| crystal | symmetry | method | L* (CIELAB colour) | CIE a* | b* coordinate in CIELAB colour space | C*_ab |
|---|---|---|---|---|---|---|
| orthorhombic Ge2Rh3Sr | Imma, No. 74 | r2SCAN | 80 | -3 | 10 | 10 |